Calculated properties

HBr adsorbed on chlorinated m-HfO2(-111) (2.3 nm⁻² terminal Cl, 6.9 nm⁻² bridging Cl), not dissociated, surface concentration 0.76E14 cm-2
functional: HSE06-D3//r2SCAN+rVV10
remark: not checked against measurements
adsorption energy, negative when adsorption is favourable: -0.35 eV

Zr(NEtMe)4 adsorbed on bare Ir(111), not dissociated, surface concentration 0.63E14 cm-2
functional: r2SCAN+rVV10
remark: this method missed its lab check
adsorption energy, negative when adsorption is favourable: -3.97 eV

chlorine atom adsorbed on an amorphous Al2O3 film surface with 7.2 × 10¹⁴ OH/cm², surface coverage 0.90 /nm²
functional: RPBE-D3//r2SCAN+rVV10
remark: not checked against measurements; one small patch, and a learned potential made the glass; the surface is metastable, as it has a lower form; a bond of the surface opens
adsorption energy, negative when adsorption is favourable: -1.03 eV
adsorption energy with respect to 1/2 Cl2(g): 0.27 eV

TiCl4 adsorbed on a free monolayer of MoS2, with one top S in 16 missing, coverage 0.72 per nm², intact
functional: RPA+rSE@PBEsol//r2SCAN+rVV10
remark: not checked against measurements
adsorption energy, negative when adsorption is favourable: -0.50 eV

SiH3OC(CH3)(CHC(CH3)(O))(ads) on Mo(110)
functional: optB88-vdW//rev-vdW-DF2
remark: the same calculation in rev-vdW-DF2 missed its lab check; a lower, chelated state may have been missed; some starts fell apart, so it may be short-lived
surface binding energy of the adsorbate, E_b (negative if bound): -4.21 eV
ΔE_form (ref. CH4(g), H2O(g), SiH4(g), H2(g)): 0.78 eV

atomic N/Cu(111), clean surface, surface coverage 1.14 /nm²
functional: RPA@PBEsol//r2SCAN+rVV10
adsorption energy, negative when adsorption is favourable: -3.18 eV

SiH3Cl adsorbed on NiSi(111) exposing both Ni and Si atoms
functional: optB88-vdW//rev-vdW-DF2
remark: the same calculation in rev-vdW-DF2 missed its lab check
surface binding energy of the adsorbate, E_b (negative if bound): -0.41 eV
formation energy relative to SiH4(g), HCl(g) and H2(g): -1.20 eV

EtSH adsorbed on Si(100)-(2×1), with one Cl on each dimer atom, not dissociated, surface concentration 0.85E14 cm-2
functional: RPBE-D3//r2SCAN+rVV10
remark: not checked against measurements
adsorption energy, negative when adsorption is favourable: -0.25 eV

ReF6 adsorbed on hydroxylated α-cristobalite SiO2(101) with 4.9 single Si–OH groups per nm², not dissociated, surface concentration 0.61E14 cm-2
functional: RPBE-D3//r2SCAN+rVV10
remark: the same calculation in r2SCAN+rVV10 missed its lab check
adsorption energy, negative when adsorption is favourable: -0.27 eV

XeF2 adsorption complex on hydroxylated wz-ZnO(10-10) (3.0 terminal OH/nm², 3.0 bridging OH/nm², 3.0 H2O/nm²), not dissociated, surface concentration 0.75E14 cm-2
functional: rev-vdW-DF2//r2SCAN+rVV10
remark: not checked against measurements; at best metastable, as a reacted form is lower in r2SCAN+rVV10
adsorption energy, negative when adsorption is favourable: -0.37 eV

atomic O adsorbed on bare bixbyite Y2O3(111), surface coverage 0.52 /nm²
functional: HSE06-D3//r2SCAN+rVV10
remark: not checked against measurements
adsorption energy, negative when adsorption is favourable: -2.80 eV
adsorption energy with respect to 1/2 O2(g): -0.09 eV

1,2,4-triazole adsorbed on bare RuO2(110), not dissociated, surface concentration 0.85E14 cm-2
functional: vdW-DF2
remark: the same calculation in r2SCAN+rVV10 missed its lab check
adsorption energy, negative when adsorption is favourable: -1.83 eV

Si2H6 on Si-terminated CoSi2(111) with a preadsorbed PF3 density of 1.8 × 10¹⁴ cm⁻², periodic surface cell of 1.12 square nanometres
functional: RPBE//rev-vdW-DF2
remark: the same calculation in rev-vdW-DF2 missed its lab check on clean surfaces
surface binding energy of the adsorbate, E_b (negative if bound): 0.19 eV
adsorption energy difference from the bare surface (positive if weaker): 0.00 eV

atomic H adsorbed on TiN(111), with a full layer of F in the places of the next N, surface coverage 1.08 /nm²
functional: RPBE
remark: not checked against measurements; an idealized termination; a bond of the surface opens
adsorption energy, negative when adsorption is favourable: -1.13 eV
adsorption energy with respect to 1/2 H2(g): 1.16 eV

cyclo[CH(SiH3)CHCHCHCH] adsorbed on Si-terminated IrSi(011) (axes b < a < c)
functional: rev-vdW-DF2
remark: this method missed its lab check; some starts fell apart, so it may be short-lived
surface binding energy of the adsorbate, E_b (negative if bound): -1.70 eV
formation energy relative to SiH4(g), CH4(g) and H2(g): 4.29 eV

AlMe2(OiPr) adsorbed on bare MgO(100), not dissociated, surface concentration 0.71E14 cm-2
functional: ωB97M-V//r2SCAN+rVV10
remark: not checked against measurements; counts from the monomer, though the vapour can be largely dimers
adsorption energy, negative when adsorption is favourable: -2.69 eV